Crystal	System	Functional	Remark	Result
a Si dangling bond (backed by two Ge and one Si) near the interface of HfO2/SiO2 on Si0.75Ge0.25(001) strained to Si	0.6 Å into the Si0.75Ge0.25 from interface 4, the lower (001) face of Si0.75Ge0.25 against SiO2, total charge 0, reaction: Si-H + NH3 → Si-NH2 + H2	RPBE	one path at one site in one model; the bonds that change differ from those named; an end point may not be fully relaxed; not checked against measurements	energy of the reaction's starting structure, taking the isolated uncharged passivated site plus NH3 in vacuum as zero 1.29 eV
a Si dangling bond (backed by two N and one O) near the interface of Si2N2O on Si(001)	3.4 Å into the amorphous Si2N2O from interface 2, total charge 0, reaction: Si-H + NH3 → Si-NH2 + H2	RPBE	one path at one site in one model; the bonds that change differ from those named; not checked against measurements	energy of the reaction's starting structure, taking the isolated uncharged passivated site plus NH3 in vacuum as zero 1.42 eV; energy of the activated complex (ref. charge-neutral passivated site alone and free NH3) 3.72 eV; product-state energy referenced to the isolated neutral passivated defect and gaseous NH3 2.93 eV